r2SCAN+rVV10 gives the reaction SiH2Cl2(g) + H* → SiH2Cl* + HCl(g) (exchange with a surface group; the molecule's Cl atom bonds to the surface group's H atom, and the rest of the molecule stays on the surface) at a surface N adatom on H-covered GaN(0001)-2×2 with N adatoms (1.05 nm² cell) (remark: the saddle covers only a later part of the step; the saddle may be that of another motion) a ZPE correction to the activation barrier, measured from the start of the path of -0.14 eV and a zero-point energy correction to the transition-state energy relative to the separated reactants of -0.09 eV.

r2SCAN+rVV10 gives the reaction N-Ta(NMe2)4* + N2H4 → N-Ta(NMe2)3(NHNH2)* + HNMe2 (co-reactant's ligand exchange; following N-H* + Ta(NMe2)5 → N-Ta(NMe2)4* + HNMe2; the grafted Ta is bonded to one NH of the surface) on β-Si$_{3}$N$_{4}$(0001) slab with 6.0 NH$_{2}$ and 6.0 NH surface sites per nm² (periodic cell with a 1.50 nm² cross section) a ZPE correction to the activation energy relative to the adsorbed state of -0.12 eV, a zero-point energy correction to the transition-state energy relative to the separated reactants of -0.11 eV, a ZPE contribution to the adsorption energy of the intact reactant of 0.01 eV and a zero-point energy correction to the reaction energy (separated reactants to separated products) of 0.02 eV.

r2SCAN+rVV10 predicts that the etch step (*O)SiCl3 + HF(g) → *OH + SiCl3F(g) (HF breaking the last Si-O back bond; once the site has reacted with 2 HCl) on α-cristobalite SiO2(101) with 4.9 single silanols per nm² (1.63 nm² cell) has a zero-point energy correction to the barrier relative to the adsorbed reactant of -0.09 eV, a ZPE correction to the transition-state energy relative to the separated reactants of -0.01 eV, a change in zero-point energy upon adsorption, before reaction of 0.09 eV and a zero-point energy correction to the reaction energy from separated reactants to separated products of 0.09 eV.

r2SCAN+rVV10 predicts that the reaction P(SiH3)3(g) → P(SiH3)2* + SiH3* (dissociative adsorption; the two halves go to facing atoms of two dimer rows) at whichever two nearby dimer atoms give the lowest path (bare Ge and bare Ge) on clean Ge(001)-2×1 (2.56 nm² cell) has a ZPE correction to the activation barrier, relative to the adsorbed state of 0.00 eV, a zero-point energy correction to the transition-state energy relative to the separated reactants of 0.01 eV, a change in zero-point energy on adsorption, before reaction of 0.01 eV and a ΔZPE of reaction (separated reactants → product) of 0.01 eV.

r2SCAN+rVV10 predicts that the reaction Ga(CH3)2* → GaCH3* + CH3* (decomposition of an adsorbed fragment; the group's CH3 moves to a surface In atom that is three or more bonds from its site, and its Ga atom bonds to a surface N atom that is two bonds from its site) at two bonded surface atoms (In-H and N-Ga(CH3)2) on otherwise clean InN(10$\bar{1}$0) surface (1.61 nm² slab cell) has a zero-point vibrational energy correction to the barrier height of -0.04 eV and a ZPE contribution to the reaction energy ΔE of -0.01 eV.

r2SCAN+rVV10 predicts that the reaction N-H* + AlMe3 → N-AlMe2* + CH4 (first ligand exchange) on aminated monoclinic HfO2(001), with 3.8 bridging NH2 and 3.8 bridging OH per nm² (1.06 nm² cell) has a ZPE correction to the activation energy relative to the adsorbed state of -0.11 eV, a zero-point energy correction to the transition-state energy relative to the separated reactants of -0.04 eV, a ZPE contribution to the adsorption energy of the intact reactant of 0.07 eV and a zero-point energy correction to the reaction energy (separated reactants to separated products) of 0.01 eV.

r2SCAN+rVV10 predicts that the reaction O-AlEt2* + O3 → O-AlEt(CH2CH2-OOOH)* (oxidant's insertion; following O-H* + AlEt3 → O-AlEt2* + C2H6; the grafted Al is bonded to one O and one OH of the surface) on hydroxyl-terminated α-Al$_{2}$O$_{3}$(0001), 15.3 bridging OH per nm² (1.37 nm² slab cell) (remark: its electronic state is in doubt) has a ZPE correction to the activation barrier, relative to the adsorbed state of -0.13 eV and a change in zero-point energy on adsorption, before reaction of 0.02 eV.

r2SCAN+rVV10 gives the reaction CH3(g) + H* → CH4(g) (abstraction by a radical) at a surface Si atom on Si(001)-(2×1):H (periodic cell with a 2.36 nm² cross section) a ZPE correction to the activation energy relative to the adsorbed state of -0.01 eV, a zero-point energy correction to the transition-state energy relative to the separated reactants of 0.02 eV, a ZPE contribution to the adsorption energy of the intact reactant of 0.03 eV and a zero-point energy correction to the reaction energy (separated reactants to separated products) of 0.19 eV.

r2SCAN+rVV10 predicts that the reaction OH* + NH3 → NH2* + H2O (surface group's replacement) on hydroxylated rutile SnO2(110), with 4.7 terminal OH and 4.7 bridging OH per nm² (1.29 nm² cell) (remark: sensitive to the slab's thickness) has a ZPE correction to the activation barrier, relative to the adsorbed state of -0.10 eV, a zero-point energy correction to the transition-state energy relative to the separated reactants of 0.01 eV and a change in zero-point energy on adsorption, before reaction of 0.10 eV.

r2SCAN+rVV10 predicts that the reaction SiH3(NiPr2) → SiH3* + NiPr2* (dissociative adsorption) on bare TiO$_{2}$(110) (rutile) (1.15 nm² slab cell) (remark: sensitive to the slab's thickness) has a ZPE correction to the activation barrier, relative to the adsorbed state of -0.03 eV, a zero-point energy correction to the transition-state energy relative to the separated reactants of -0.02 eV, a change in zero-point energy on adsorption, before reaction of 0.02 eV and a ΔZPE of reaction (separated reactants → product) of -0.01 eV.